Calculations on Ta8ZrNb [P-1] with LDA (remark: doubtful: it includes the strain energy of another functional's geometry) yield a mixing energy relative to Ta4Nb and Ta4Zr in the I4/m structure of 11.42 meV/atom.